Calculated properties

Q: What does r²SCAN give for NbTiMn4 (F-43m) (on the lattice of HfTiMn4) (remark: doubtful)?
A: The frequency of the lowest Γ-point optical mode (negative values denote imaginary frequencies) is 166.8 1/cm.

Task: estimate the r²SCAN result for AgCaMgSi₂ (#119) (fixed CaAgZnSi₂ cell).
Answer: frequency of the lowest Γ-point optical mode (negative values denote imaginary frequencies) 122.1 1/cm